Simulation summary

Within BEEF-vdW, a Nb-for-Ge substitution in Ga2GeO5 (space group Pnnm) (1 in 4) (remark: doubtful: the moment doesn't fit the electron count, so bands are partly filled on this k-mesh) is found to have a computed widest gap near the Fermi level of 2.802 eV and a computed gap between filled and empty levels of 0.000 eV.

The (110) surface of PbSn2S2Se (space group Cmc21) (11.3 Å film) was studied in hybrid DFT (HSE06) (remark: doubtful: the cell's symmetry or starting geometry may have kept it from a lower structure), where its distance between the film's outermost nuclei equals 10.45 Å.

A neutral P interstitial in ordered LaP0.5As0.5 (space group P4/mmm) (32-atom cell, from the pure elements) was studied in DFT (r2SCAN) (remark: doubtful: it includes the strain energy of another functional's geometry), where its formation energy equals 1.8 eV.

Within DFT (r2SCAN), a (010) film of Nb3WMo2 (about 8 Å thick ({100} on the underlying tetragonal axes), with Ta for the outermost Mo) is found to have a work function of 3.8 eV.

Within DFT (r2SCAN), a P-for-As substitution (site 2 of 5) in ordered In0.2Al0.8As0.5Sb0.5 (space group P1) (1 in 10) is found to have a lattice constant a of 4.240 Å, a lattice constant b of 7.354 Å, a lattice constant c of 17.49 Å, a mean distance from the doped site to its 4 nearest neighbours of 2.454 Å and a change in volume per atom of -0.536 %.

A Pb-for-Pd substitution in delta-Pd2Al3 (5.56% Pb) was studied in DFT-PBEsol, where its density of states within about 0.4 eV of the Fermi level equals 0.221 states/eV per atom.

Y3Ag2Al (space group P-3m1) was studied in PET-OMat-S (machine-learned potential), where its elastic constant C44 equals 25.66 GPa, its Poisson's ratio (Hill average) equals 0.315, its longitudinal speed of sound in a polycrystal equals 4.120 km/s, its transverse speed of sound in a polycrystal equals 2.144 km/s and its elastic Debye temperature equals 247.1 K.

Sc2FePd (space group P4/mmm) was studied in DFT-PBEsol, where its volume equals 16 Å³ per atom.

WFe2Ni(100) (space group I-4m2) (7.2 Å film) was studied in optB86b-vdW, where its computed band gap equals 0.0 eV.

The (0001) surface of CsMo3S3 (space group P63/m) (4.4 Å film) was studied in DFT (r2SCAN), where its computed smallest direct gap equals 0.334 eV.

Mg4Pd5Bi(110) (space group P4/mmm) (9.1 Å film) was studied in DFT-PBEsol, where its surface energy equals 1.1 J/m².

A sheet of NbCo2Te3 (space group P21/m) (1 layer) was studied in HSEsol, where its computed band gap equals 0.0 eV.

Within r2SCAN+rVV10, the (010) surface of Mg2CuNiGe2 (space group Ibam) (6.2 Å film) is found to have a surface energy of 1.0 J/m².

Within hybrid DFT (HSE06), a neutral Sr vacancy in SrPdIn (space group P31m) (27-atom cell) is found to have a density of states within about 0.4 eV of the Fermi level of 0.450 states/eV per atom.

Within DFT-PBEsol, Cl substituting for Se in Cu2HgGeS2Se2 (space group C2) (1 in 8) (remark: doubtful: the moment doesn't fit the electron count, so bands are partly filled on this k-mesh) is found to have a net spin moment of the cell of 0.586 μB and a largest spin moment on one atom of 0.092 μB.

A (10-11) film of Rb2HfCl6 (about 12 Å thick ({111} on the underlying cubic axes)) was studied in DFT-PBEsol, where its ionization potential equals 6.9 eV.

Within hybrid DFT (HSE06), Ti2RuNiSb2(110) (space group I-42d) (6.3 Å film) is found to have a computed band gap of 0.5 eV.

Fe2Co3PtNi2 (space group Cmmm) was studied in PET-OMat-S (machine-learned potential), where its shear modulus (Hill average) equals 87.33 GPa, its Young's modulus (Hill average) equals 226.5 GPa, its Poisson's ratio (Hill average) equals 0.297, its longitudinal speed of sound in a polycrystal equals 5.328 km/s, its transverse speed of sound in a polycrystal equals 2.865 km/s and its elastic Debye temperature equals 419.2 K.

Within DFT-PBEsol, CuGaTe2 (space group P3m1) is found to have a volume of 27 Å³ per atom.

Within rMGGAC, Ba substituting for K in a sheet of KOsOBr4 (1 in 4) is found to have a density of states within about 0.4 eV of the Fermi level of 0.396 states/eV per atom, a spin polarisation near the Fermi level of -7.39 % and a largest spin moment on one atom of 0.211 μB.

Bi2As2Se3O4 (space group Amm2) was studied in DFT (r2SCAN), where its mean distance from As to its 4 nearest neighbours equals 2.214 Å.

A Ta-for-Ti substitution (next to 6 Ga, 2 Ti and 4 Zn) in Ti5Zn2Ga5 (space group C2/m) (6.67% Ta) was studied in DFT-PBEsol, where its density of states within about 0.4 eV of the Fermi level equals 0.600 states/eV per atom.

A Fe-for-Se substitution (site 2 of 2) in γ-gallium(II) selenide (1 in 14) was studied in r2SCAN+D3(BJ) (remark: doubtful), where its net spin moment of the cell equals 2 μB and its largest spin moment on one atom equals 2.646 μB.

Within DFT-PBEsol, an As-for-S substitution (site 5 of 5) in ordered Mg0.375Zn0.625S0.625Te0.375 (space group P3m1) (1 in 15) is found to have a substitution energy of 1.9 eV.

Within hybrid DFT (HSE06), neutral Ga on the Cu site in Pt2CuGa (space group I4/mmm) (32-atom cell) is found to have a density of states within about 0.4 eV of the Fermi level of 0.189 states/eV per atom.

YCo2Si2 (space group I4/mmm) was studied in PET-OMAD-S (machine-learned potential), where its volume equals 14 Å³ per atom.

Within DFT-PBEsol, Heusler TiCo2Sn(110) (space group Fm-3m) (6.4 Å film) is found to have a mean distance to the nearest neighbour of 2.485 Å, a distance between the film's outermost nuclei of 4.698 Å and a shortest distance between two atoms of 2.412 Å.

Within BEEF-vdW, CaY2Al9 (space group R-3m) is found to have a density of states within about 0.4 eV of the Fermi level of 0.459 states/eV per atom.

A (100) film of Ta6Nb (about 10 Å thick ({210} on the underlying cubic axes), with Zr for the outermost Ta) was studied in hybrid DFT (HSE06), where its work function equals 3.6 eV.

Within DFT (r2SCAN), the neutral Te vacancy in 1T-chromium ditelluride (space group P-3m1) (27-atom cell) is found to have a density of states within about 0.4 eV of the Fermi level of 0.463 states/eV per atom, a spin polarisation near the Fermi level of 33.80 %, a net spin moment of the cell of 23.67 μB and a largest spin moment on one atom of 3.237 μB.

YSc4Hf (space group Amm2) was studied in DFT (r2SCAN), where its density of states within about 0.2 eV of the Fermi level equals 1.509 states/eV per atom.

A Sb-for-Se substitution (site 2 of 4) in ordered In0.625Ga0.375Se0.5S0.5 (space group P1) (1 in 8) was studied in DFT (LDA) (remark: doubtful), where its net spin moment of the cell equals 0.490 μB and its largest spin moment on one atom equals 0.107 μB.